Calculated properties

formula & symmetry & system & functional & remark & result \\
\hline
cubic iron monoaluminide (FeAl) & Pm3̄m & under uniaxial tension along [111], all other stress components relaxed & r²SCAN & a lower, probably false magnetic state was set aside; run without spin, though a magnetic state lies lower at the highest stress; past the first instability in r2SCAN & stored elastic energy at 17.5% elongation 244.8 meV atom⁻¹; stored elastic energy at 20% elongation 295.6 meV atom⁻¹; stored elastic energy at 22.5% elongation 346.7 meV atom⁻¹; stored elastic energy at 25% elongation 398.1 meV atom⁻¹; stored elastic energy at 27.5% elongation 449.2 meV atom⁻¹; stored elastic energy at 30% elongation 499.6 meV atom⁻¹ \\
amorphous InGaZnO₄ (a-InGaZnO₄) & - & O atom (bonded to 1 In, 1 Ga and 1 Zn; 3.06 Å from the defect) (the lower in shift of 2 such) at an O vacancy holding one H (charge -1; as H on metal; the missing O was bonded to 2 In and 2 Zn; nearest metals Zn at 1.8 Å, Zn at 2.0 Å, In at 2.1 Å, In at 2.6 Å and Zn at 3.8 Å) & r²SCAN & not checked against measurements; a learned potential made the glass; it may ionize in a larger cell; metals trap two of the electrons, and in HSE06 such forms are almost never as stable as charge +1; without the cell's charged background, about 0.2 eV higher per unit of positive charge; with the core hole its sign may differ & initial-state oxygen 1s core-electron binding energy minus its mean value in the film without defects -0.28 eV; initial-state oxygen 1s core-electron binding energy minus that of the same atom without the defect -0.05 eV \\
V_O + N near the interface of a-HfO₂ on a-InGaZn₄O₇ & - & 0.2 Å deep in a-HfO₂, measured from interface 1 & HISS & one site in one model; a metastable level in HSE06; includes a wider rearrangement of the stack; the same calculation in HSE06 missed its lab check & (+4/+3) charge transition level above the a-InGaZn₄O₇ VBM 2.80 eV; (+3/+2) charge transition level above the a-InGaZn₄O₇ VBM 2.18 eV \\
the aqueous cleavage of the Sn-O bond of Sn(CH3)(OH)2-OSn(OH)2CH3 (a cluster model of a tin-oxo resist) by H2PO4⁻ & - & 3 further explicit waters, etchant at 1 mol/L, a path on which the metal first binds the new group & ωB97M-V/C-PCM//B3LYP-D4 & this method missed its lab check; the change with temperature is unreliable; rough, as its top isn't a saddle; the metal has fewer neighbors than in many solids, so may react far more easily than its film; the metal may hold too few waters; ωB97M-V's barriers on metals are below measured ones; forms with a further bridge, which can be much lower, were left out & log10 k (Eyring, per bond, k in s⁻¹, 80 °C, 1 M etchant) 10.2; log10 k (Eyring, per bond, k in s⁻¹, 160 °C, 1 M etchant) 10.7 \\
SiH₃CH₃* ⟶ CH₃* + SiH₃* on Ni/Si-terminated NiSi(111) with an iPr-amd areal density of 1.3 per nm² & - & 1.54 nm² cell, iPr-amd: N,N'-diisopropylacetamidinate & rev-vdW-DF2 & this method missed its lab check on clean surfaces' barriers; only an estimate, as no saddle converged & reverse Ea relative to isolated adsorbed products 2.10 eV; transition-state energy relative to the gas-phase reactant 0.78 eV \\
reaction Si3H8* → SiH3SiHSiH3* + H* on Si-terminated IrSi(011) (axes b < a < c) precovered with 4.4 PF3 per nm² & - & A = 1.57 nm² & r2SCAN+rVV10//rev-vdW-DF2 & not checked against measurements; an adsorbate has partly split & reaction energy with each species adsorbed separately -1.31 eV \\
β-Si₃N₄(0001) slab capped with 6.0 NH₂/nm² and 6.0 NH/nm² & - & etch step (*N)2(*NH)Si(CH3) + HCl(g) → (*N)2(*NH)SiCl + CH4(g) (HCl replacing CH3), in-plane cell area of 1.50 nm² & HSE06-D3(BJ)//r2SCAN+rVV10 with a CCSD(T) cluster correction & not checked against measurements; a proton is already shared or passed in the adsorbed state & binding energy of the reactant to the surface (negative if bound) -0.86 eV \\
amorphous InGaO_x (In/Ga = 2/1) & - & O atom (bonded to 4 In; 3.29 Å from the defect) at an O vacancy (charge +2; the missing O was bonded to 1 In and 2 Ga; nearest metals Ga at 2.1 Å, Ga at 2.2 Å, In at 2.3 Å, Ga at 3.2 Å and In at 3.5 Å) & LAK on r2SCAN geometries & such values missed their lab check; a learned potential made the glass & C_Q (e²qQ/h) of ¹⁷O 1.60 MHz \\